Simulation summary

## Ag6SiCrO8 (#146)
PET-OMat-S (machine-learned potential) results
lowest optical phonon at the zone centre (negative if imaginary): 29.52 cm⁻¹

## ordered Ge0.5Si0.5O2 (#186)
SevenNet-l3i5 (machine-learned potential) results
formation energy: -2.14 eV/atom

## Cr2SbTe2 (#194)
LDA results
density of states within about 0.2 eV of the Fermi level: 0.413 states/eV per atom
spin polarisation near the Fermi level: 51.74 %
largest spin moment on one atom: 2.704 μB

## TiBi2LaO6 (#146)
PBE results
volume: 15.2 Å³/atom

## ZnCdMg4O6 (#164)
PET-OMat-S (machine-learned potential) results
elastic constant C44: 57.37 GPa

## BaPbHf2O6 (I4mm)
r²SCAN results
lattice constant a: 5.880 Å
lattice constant c: 8.369 Å
density: 9.154 g/cm³
mean distance to the nearest neighbour: 2.187 Å

## Mg3B5C (#38), (010) plane strained biaxially by +2.4%
AM05 results
calculated band gap: 0.00 eV

## AlGa5N6 (#8)
GFN1-xTB (tight binding) results
shear modulus (Hill average): 52.08 GPa
Young's modulus (Hill average): 132.6 GPa
Poisson's ratio (Hill average): 0.274
Vickers hardness (empirical estimate): 7.863 GPa
longitudinal speed of sound in a polycrystal: 5.810 km/s
transverse speed of sound in a polycrystal: 3.244 km/s